compound, symmetry, case, functional, remark, result
free-standing (100) slab of polar orthorhombic (Pca21) HfO2 with 4 cation layers, -, "in-plane variable-cell relaxation, area A taken as cut, bare surfaces, polar axis ∥ [001]", HSE06 on r2SCAN+rVV10 geometries, "not checked against measurements; the film left that phase as it relaxed, and what it became depends on the search; the k-mesh can miss a band edge", VBM depth below the mean vacuum level of the two faces 9.34 eV; E_vac − E_CBM averaged over both faces 3.38 eV; calculated bandgap energy (counting any surface states) 5.96 eV
"SiOCH, modeled as methylated amorphous SiO2 with 2.8 Si-CH3 and 1.4 OH per nm²", -, "reaction O-H* + Ru(PhEt)(Et-chd) → O-Ru(Et-chd)(PhEt·H)* (Ru(PhEt)(Et-chd) = (1-ethyl-1,4-cyclohexadiene)(ethylbenzene)ruthenium), slab cell with a surface area of 1.45 nm²", r2SCAN+rVV10, one patch of a glass that a learned potential made; the slab may have a lower form, "length of the H-C bond created by the reaction, measured in the product 1.09 Å; length of the Ru-O bond created by the reaction, measured in the product 2.18 Å"
hexagonal TaN, P-6m2, "Co diffusion by exchange with a vacancy, N-site substitutional–vacancy pair, vacancy also on the N site", DFT-r2SCAN, this method missed its lab check; a lower path may be missing, activation energy for diffusion with a frozen-in vacancy concentration 2.29 eV
perovskite SrTiO3 with 1 Ga for Ti and 1 interstitial H in 8 formula units, -, "lowest arrangement found, stress-free, space group Pm, pseudocubic axes a ≤ b ≤ c", DFT (LDA), not checked against measurements, lattice parameter a 3.835 Å; b lattice parameter 3.864 Å; length of lattice vector c 3.886 Å; V_cell/Z 57.58 Å³; mean angle subtended at a shared anion by adjacent octahedral cations 169.8 °; max. cell-angle deviation from 90° 0.1 °
the reactant complex of the gas-phase reaction Hf(CH3O)3Cp + cyclo[OSiH2OSiH2OSiH2] → Hf(OSiH2OSiH2OSiH2(cyclo[CHCHCHCHCH]))(CH3O)3, -, singlet; second reactant: a molecular model of a siloxane ring of three Si; surface modeled: silica, ωB97M-V//ωB97X-D3(BJ), not checked against measurements, enthalpy change from the free reactants at 298 K -63.7 kJ mol⁻¹
hexagonal Ru3LuB2, P6/mmm, -, r2SCAN + SOC, not checked against measurements; the lattice has imaginary phonons at 295 K in one or more functionals, "ballistic-limit conductance per cross-sectional area, current crossing the (0001) plane 0.773 ×10¹⁵ S/m²; ballistic-limit conductance per cross-sectional area, current crossing the (10-10) plane 0.561 ×10¹⁵ S/m²; ballistic-limit conductance per cross-sectional area, current crossing the (11-20) plane 0.562 ×10¹⁵ S/m²; ballistic-limit conductance per cross-sectional area, current crossing the (10-11) plane 0.725 ×10¹⁵ S/m²; mean ballistic G/A, averaged over all planes 0.651 ×10¹⁵ S/m²"
isolated neutral K–Mn diatomic system, -, "state: lowest found, ratio: interaction energy / unscreened nuclear repulsion energy", scalar-relativistic r2SCAN, not checked against measurements, Coulomb screening factor for atoms 0.2 Å apart 0.265; Coulomb screening factor for atoms 0.25 Å apart 0.207; Coulomb screening factor for atoms 0.3 Å apart 0.162; Coulomb screening factor for atoms 0.35 Å apart 0.127; Coulomb screening factor for atoms 0.4 Å apart 0.101; Coulomb screening factor for atoms 0.45 Å apart 0.0820
the gas-phase ion-pair formation e⁻ + MnO2 → MnO⁺ + O⁻ + e⁻, -, -, PBE0-D3(BJ)//ωB97X-D3(BJ), not checked against measurements, thermochemical threshold at 0 K 11.11 eV
gaseous Ru(dmae)3, -, dmae: 2-dimethylaminoethoxo, PBE0-D3(BJ), -, "dipole moment 3.25 D; HOMO energy, E_HOMO -4.50 eV; calculated HOMO–LUMO gap 3.82 eV; ZPE correction to the electronic energy 1153.6 kJ mol⁻¹; molar entropy under standard conditions of pressure, 298 K 619 J/(mol K); ω of the strongest IR band (harmonic) 2917 cm-1"
an isolated pair of neutral H and He atoms, -, lowest electronic state found, scalar-relativistic r2SCAN, -, energy of the highest occupied orbital at an internuclear distance of 2 Å -7.82 eV; energy of the highest occupied orbital at an internuclear distance of 2.2 Å -7.91 eV
a-In–Ga–Zn–O with cation ratio In:Ga:Zn = 1:3:2, -, "Zn atom (bonded to 4 O; 3.88 Å from the defect) at an O vacancy holding two H (charge +2; as one H on metal and a hydroxyl; the missing O was bonded to 1 Ga and 3 Zn; nearest metals Ga at 1.7 Å, Zn at 2.1 Å, Zn at 2.2 Å, Zn at 2.7 Å and Ga at 3.0 Å)", LAK on r2SCAN geometries, such values missed their lab check; a learned potential made the glass; includes a lasting rearrangement of the glass, QCC C_Q for Zn-67 -27.2 MHz
NbP, I41md, "free-standing 0.61 nm diameter [100] nanowire, 6 atoms per repeat, as Nb3P3, 300 K, current along the wire", PBEsol on rescaled r2SCAN geometries, not checked against measurements, ballistic conductance 4.96 G₀; Sharvin conductance per unit cross section GSh/A 1.36 ×10¹⁵ S/m²; bulk-normalized ballistic conductance per area 21.0; conductivity relative to bulk at the same constant relaxation time 23.6
"SiH3SiH(ads) → SiH3(ads) + SiH(ads) on δ-Ni2Si(100) with Ni termination, axes b < a < c", -, -, rev-vdW-DF2, -, stretched Si–Si distance of the dissociating bond in the transition state 3.02 Å; modulus of the imaginary harmonic frequency of the transition structure on a rigid slab 94 cm-1; net Bader charge of the adsorbate at the transition state 0.34 e; change in forward activation energy on including zero-point energy 0.04 eV
a-In–Ga–Zn–O with cation ratio In:Ga:Zn = 2:1:1, -, "Ga atom (bonded to 5 O at 1.87 to 2.02 Å), defect-free quenched configuration #3", r2SCAN with semicore states, "such values missed their lab check; a learned potential made the glass; the sign means little, as η is near 1", ⁷¹Ga quadrupole coupling constant (C_Q) 18.5 MHz
amorphous Si3N4, -, "one Ne atom, at one cell's bottleneck, in a ring of 5 Si and 5 N atoms, centred 1.18 Å from the nearest atom of the undisturbed glass, closest contact Ne to N 2.20 Å", r2SCAN+rVV10, not checked against measurements; a learned potential made the glass; bonds of the glass change, "percolation barrier for permeation through the glass, measured from the free gas 4.38 eV; migration energy Em (deepest site to the peak of the lowest-barrier path across the glass) 4.11 eV; zero-point contribution to the permeation barrier 0.05 eV"
the 180° domain wall on (21-30) in wurtzite ZnO, -, "an IDB* with a kink every 2½ cells, whose step moves those kinks, at +5% biaxial strain across the polar axis", HSE06 on r2SCAN+rVV10 geometries, not checked against measurements; small changes of the gap are unreliable, "calculated bandgap energy (of a single domain, on the supercell's k-mesh) 2.49 eV; calculated bandgap energy (with the walls, on the supercell's k-mesh) 2.49 eV; valence-band edge shift with respect to the single domain 0.01 eV; CBM shift with respect to the single domain 0.00 eV"